DFT results

Formula  Symmetry  Theory  E$_f$ [eV per atom]
KGeO6I  P312  r2SCAN  -1.2